DFT results

Task: estimate the r²SCAN result for calcium substituting for aluminum in ordered Ga₀.₈₇₅Al₀.₁₂₅As (space group F-43m, #216) (alloy with ordered site occupancies).
Answer: dNN(Ca–As) at q = 0 2.73 Å and off-center displacement of Ca (charge state 0) 0.60 Å